Lu2AgAuTe4 (P21), gap: HSE06, wavelength: 589, thickness: 500 by PBE with spin-orbit coupling, by independent particles and with the shift to HSE06's gap, where absorption reaches 1 per μm -> absorption onset (α = 1 μm⁻¹) with SOC 1.80 eV